Computed values

With rev-vdW-DF2, we obtain for a sheet of NbW3S8 in Pm (1 layer) a calculated E_g of 0.00 eV.